r²SCAN+rVV10 gives a sheet of SnSeTe (+1% biaxial strain in its plane) a total energy per atom referenced to zero strain of 1.280 meV atom⁻¹ and a mean in-plane 2D stress (positive = tensile) of 0.857 N/m. PET-MAD-S 1.6 (machine-learned potential) predicts that cubic antiperovskite Ba3SnO (+3% biaxial strain in the (001) plane, other dimensions held) has a total energy per atom referenced to zero strain of 16.67 meV atom⁻¹ and an average in-plane stress (σxx + σyy)/2 (tensile > 0) of 2.549 GPa. DFT (r2SCAN) predicts that Y5N3O3 in Pmm2 has a cell volume per atom of 20.1 Å³ per atom. DFT (LDA) gives In3GaSe3S in R3m (+3.6% shear strain between [11-20] and [0001]) a harmonic mean of the directional hole effective masses of 0.131 m0.